Crystal & Case & Method & Remark & Result \\
\hline
O vacancy with added H near the interface of SiO2 on Si0.75Ge0.25(110) strained to Si & within non-crystalline SiO2, 0.3 Å from interface no. 1 & HISS & one site in one model; not checked against measurements & E_pass (vs. H2 molecules, EF at Si0.75Ge0.25 midgap, exothermic if negative) 0.75 eV \\
a Si vacancy with added 2 H near the interface of Si4O5N2 on Si(001) & 1.0 Å into the Si from interface 1 & r²SCAN & one site in one model; includes a wider rearrangement of the stack; not checked against measurements & passivation reaction energy referenced to molecular H2 (EF at Si mid-gap, negative = exothermic) -1.81 eV \\
V_O–H complex near the a-SiO2/a-InGaZnO4 interface, model 2 & within non-crystalline InGaZnO4, 0.5 Å from interface no. 2 & HISS & one site in one model; the defect moves or rebonds away from this site; a lower structure may be missing; the passivant doesn't stay bonded at the defect; includes a wider rearrangement of the stack; not checked against measurements & passivation reaction energy at the midgap Fermi level of amorphous InGaZnO4, chemical potential set by H2 molecules (negative if exothermic) -1.24 eV \\
complex of one nitrogen vacancy and 2 hydrogen atoms near the interface of Si3N4 on the polar surfaces of GaN & 5.1 Å into amorphous Si3N4 from interface 1 (Ga face, (0001), of GaN) & HISS & one site in one model; includes a wider rearrangement of the stack; the passivant doesn't stay bonded at the defect; not checked against measurements & E_pass (vs. H2 molecules, EF at GaN midgap, exothermic if negative) -1.15 eV \\
V_As–H complex near the interface of Al2O3 with As-terminated In0.5Ga0.5As(001) & 1.1 Å below the upper Al2O3/As-terminated In0.5Ga0.5As(001) interface (interface 1), in the In0.5Ga0.5As & HSE06 & one site in one model; not checked against measurements & E_pass (vs. H2 molecules, EF at In0.5Ga0.5As midgap, exothermic if negative) -0.58 eV \\
V_N–H complex near the pseudomorphic Al0.25Ga0.75N/GaN(0001) interface & 1.0 Å into the Al0.25Ga0.75N from interface 1, the Ga face, (0001), of GaN against Al0.25Ga0.75N & r²SCAN & one site in one model; the passivant doesn't stay bonded at the defect; not checked against measurements & E_pass (vs. H2 molecules, EF at GaN midgap, exothermic if negative) 0.26 eV \\
P on Ge's site with added H near the interface of GeO2 on Ge(001) & 3.6 Å into the Ge from interface 1 & HISS & one site in one model; not checked against measurements & passivation reaction energy referenced to molecular H2 (EF at Ge mid-gap, negative = exothermic) 0.67 eV \\
nitrogen on the oxygen site with added hydrogen near the interface of a-HfO2 on a-In3GaZn2O8 & within non-crystalline In3GaZn2O8, 2.6 Å from interface no. 1 & r²SCAN & one site in one model; includes a wider rearrangement of the stack; its depth differs with its charge; the passivant doesn't stay bonded at the defect; a nearby site is lower; a lower state of another sort isn't counted; not checked against measurements & passivation reaction energy at the midgap Fermi level of amorphous In3GaZn2O8, chemical potential set by H2 molecules (negative if exothermic) -1.00 eV \\
N dangling bond + H, backed by two Si, near the interface of Si3N4 on polar Al0.25Ga0.75N faces & 3.4 Å into amorphous Si3N4 from interface 2 (N face, (000-1), of Al0.25Ga0.75N) & HISS & one site in one model; a lower structure may be missing; not checked against measurements & E_pass (vs. H2 molecules, EF at Al0.25Ga0.75N midgap, exothermic if negative) -2.25 eV \\
H-decorated S_C near the interface of SiO2 on 4H-SiC(11-20) & depth 2.2 Å in 4H-SiC, interface 1 & HISS & one site in one model; not checked against measurements & passivation reaction energy referenced to H2 molecules, with the Fermi level at midgap of 4H-SiC (negative = exothermic) -0.57 eV \\
(Si2O)≡Si• + H near the interface of Hf0.5Zr0.5O2/SiO2 on Si(001) & in the silicon layer, 0.5 Å away from interface 4 with SiO2, bottom (001) face & r²SCAN & one site in one model; a lower structure may be missing; the same calculation in HSE06 missed its lab check & passivation reaction energy referenced to molecular H2 (EF at Si mid-gap, negative = exothermic) -1.32 eV \\
Ga dangling bond with three N back-bonds plus an added H atom near the interface between SiO2 and the polar faces of GaN & depth 0.6 Å in the GaN, Ga-polar (0001) face against SiO2, interface 1 & HSE06 & one site in one model; a lower structure may be missing; not checked against measurements & E_pass (vs. H2 molecules, EF at GaN midgap, exothermic if negative) 0.30 eV \\
near-interface V_Ga-H defect in an Al2O3/GaN(0001) stack & depth 0.8 Å in the GaN, Ga-polar (0001) face against Al2O3, interface 1 & r²SCAN & one site in one model; not checked against measurements & E_pass (vs. H2 molecules, EF at GaN midgap, exothermic if negative) -2.52 eV \\
an O vacancy with added H near the interface of amorphous La2O3 on amorphous SiO2 & 1.6 Å into the amorphous SiO2 from interface 1 & HISS & one site in one model; the defect moves or rebonds away from this site; the passivant doesn't stay bonded at the defect; an unsure charge correction; its depth differs with its charge; not checked against measurements & passivation reaction energy at the midgap Fermi level of amorphous La2O3, chemical potential set by H2 molecules (negative if exothermic) -1.58 eV \\
an N vacancy with added H near the interface of h-BN on monolayer WSe2 & 1.9 Å into the h-BN from interface 1 & r2SCAN+rVV10 & one site in one model; includes a wider rearrangement of the stack; its depth differs with its charge; not checked against measurements & ΔE_rxn for passivation against H2 molecules at a mid-gap EF of monolayer WSe2 (negative exothermic) -0.77 eV \\
Si dangling bond backed by N_2O, with added H, in the interface region of Si2N2O on a Si(001) substrate & within non-crystalline Si2N2O, 3.4 Å from interface no. 2 & r²SCAN & one site in one model; a lower structure may be missing; not checked against measurements & passivation reaction energy referenced to molecular H2 (EF at Si mid-gap, negative = exothermic) -0.38 eV \\